## greenockite (cadmium sulfide), F_S
DD-RSH-CAM results
remark: this method missed its lab check
transition level ε(+1/-1) measured from the VBM: 2.64 eV
transition level ε(+1/-1) measured down from the CBM: 0.17 eV

## monoclinic hafnium oxide in P2₁/c, Nᵢ, net magnetization 1 μB (q = +2), 0 μB (q = +1)
DD-r2SCAN results
transition level ε(+2/+1) measured from the VBM: 2.49 eV
transition level ε(+2/+1) measured down from the CBM: 4.09 eV